First-principles data

When Pd₆SiSb₂ [P6̄2m] is calculated with MACE-MPA-0 (machine-learned potential), the compression modulus is 133 GPa.

We ran GGA-PBEsol on Li₂ScInTe₄ [Fdd2] and found that its compression modulus is 44 GPa.

When Pt₃Al₂ [P6₃/mmc] is calculated with MEAM (force field), the compression modulus is 180 GPa.

When Zr5FePt2 [Pbam] is calculated with PET-OMat-S (machine-learned potential), the compression modulus is 123 GPa.